L12 InPt<sub>3</sub> (#221) by MACE-MPA-0 (machine-learned potential) => v<sub>L</sub> (polycrystal) 3.921 km/s, polycrystalline shear wave velocity 1.844 km/s, elastic-constant Debye temperature T<sub>D</sub> 241.9 K [observed: Debye temperature 272 K (Cu3Au type, calorimetric, extrapolated to 0 K)]